Simulation summary

| formula | space group | system | theory | result |
|---|---|---|---|---|
| rhombohedral perovskite LaNiO3 | - | biaxially strained by +1.5% in the (0001) plane | SevenNet-0 (machine-learned potential) | total energy per atom referenced to zero strain 3.254 meV/atom; ⟨σ∥⟩ (tension positive) 2.988 GPa |
| ScGaAlN3 | P3m1 | strained +1.8% in shear between [0001] and [11-20] | PBEsol | lowest q = 0 optical phonon frequency ν_opt (minus sign if imaginary) 125.7 1/cm; mean electronic dielectric constant ε∞ 8.002; polarization-averaged long-wavelength refractive index 2.829 |